Simulation summary

cubic SrTiO₃ (Pm-3m) with Mo at 12.5% of the Ti positions and a dopant density of 2.1 × 10²¹ /cm³, periodic charge-neutral doping, pristine r2SCAN lattice constants, SOC not included | TASK on r²SCAN geometries (remark: not checked against measurements; its carriers are neither clearly free nor bound) | theoretical mean energy of the majority-spin Mo d level in the gap relative to the VBM: 2.48 eV | theoretical lower edge of the majority-spin in-gap Mo d band relative to the VBM: 2.02 eV | theoretical maximum energy of the majority-spin Mo d-derived gap states above the VBM: 2.73 eV | electron filling of the spin-majority Mo d-derived gap level: 63 % | Mo weight of the majority-spin Mo d level in the band gap: 61 %